1. diamond cubic Si (Fd-3m), Ag on Si's site next to interstitial H, charge -1, spin 1/2, about Cs symmetry, nucleus: Ag with 1 H at 1.76 Å and 4 Si at 2.36 to 2.79 Å, part of the defect, 2.45 Å from the atom with the most spin: PBEsol on HSE06 geometries (remark: transition-metal guests' couplings missed their lab check; not fully relaxed; the orbital term is left out, and may be large) isotropic component of the silver-107 hyperfine tensor 5.41 MHz, (A∥ − A_iso)/2 for ¹⁰⁷Ag -13.7 MHz